Calculated properties

With r2SCAN+rVV10, we obtain for the (110) surface of zinc-blende BP in F-43m an ionization potential of 5.71 eV.
Calculations on YRhGe2 in Immm with DFT (r2SCAN) yield a shear modulus of 55 GPa and a Young's modulus of 143 GPa.
With the study of adsorption in HSE06+D4 (starting from r2SCAN+rVV10's structures), we obtain for a (011)-oriented CsSb surface in P212121 an adsorption energy of CO by HSE06+D4 of -0.32 eV.
With DFT (r2SCAN), we obtain for a (01-15)-oriented Zr3C2 surface in R-3m a surface energy of 1.87 J/m².